| Formula | Symmetry | Theory | Mean interband ε2 from 800 to 2500 nm |
|---|---|---|---|
| Sr4GaAs4 | P42/nmc | r2SCAN+rVV10 | 5.5 |
| barium strontium gallium silicide (BaSrGaSi) | Amm2, No. 38 | r²SCAN | 11 |